Calculated properties

an optimally tuned hybrid (PBE-based) predicts that CuZn$_{2}$AlTe$_{4}$ (I$\bar{4}$2m) has a tuned share of exact exchange at short range of 34.1 % and a spread of the Wannier function that it's tuned on of 3.41 Å². r2SCAN+U predicts that Rb$_{2}$MnF$_{5}$ (P4/mmm) has a shear modulus of 13 GPa and a Young's modulus of 34 GPa. r2SCAN+rVV10 gives Li$_{2}$CaI$_{4}$ (P4$_{1}$22) a formation energy of -1.6 eV per atom. HSE06+D3 gives orthorhombic Nd$_{2}$S$_{3}$ a formation energy of -2.4 eV per atom. As measured, it has a formation enthalpy of -1191 kJ/mol (orthorhombic, 298 K). r2SCAN+U gives the (11-2) surface of MnGaF5 (C2/c) a surface energy of 0.4 J/m². r2SCAN meta-GGA predicts that a (1 1 1)-oriented surface of Hf$_{2}$MoSi$_{2}$ (P4/mbm) has a surface energy of 2.4 J/m². r2SCAN meta-GGA predicts that ScMnPt$_{6}$ (P4/mmm) has a bulk modulus of 222 GPa. r2SCAN meta-GGA gives a (10$\bar{1}$2)-oriented surface of ScZr$_{2}$N$_{3}$ (P$\bar{3}$m1) a work function of 2.0 eV. r2SCAN+U gives Ti$_{2}$VO$_{6}$ (P4$_{2}$/mnm) a net magnetic moment of 0.0 μB per atom. derived from the RPA on the spins' coupling (on r2SCAN+U's orbitals) gives Ca$_{3}$Mo$_{2}$O$_{7}$ (Cc) a lead of the best antiparallel order over parallel spins by the RPA of 73 meV per magnetic atom. r2SCAN+rVV10 gives the (100) surface of MgAgBi (F-43m) a surface energy of 0.7 J/m². diffusion Monte Carlo on cohesion (with LDA's fixed nodes, against r2SCAN) gives Ca$_{5}$Si$_{2}$N$_{6}$ (C2/c) a correction by diffusion Monte Carlo to the cohesive energy of -0.12 eV per atom. r2SCAN meta-GGA predicts that a (11$\bar{2}$0)-oriented surface of SrAlSiH (P3m1) has a surface energy of 1.0 J/m². AFQMC on cohesion (against r2SCAN) gives BaS3 (P-421m) a correction by AFQMC to the cohesive energy of 0.04 eV per atom. the RPA on the volume (on r2SCAN's orbitals) predicts that Li$_{5}$AlH$_{8}$ (Cmmm) has a volume by the RPA of 8.91 Å³ per atom. r2SCAN meta-GGA gives ScNbN2 (R-3m) a net magnetic moment of 0.0 μB per atom.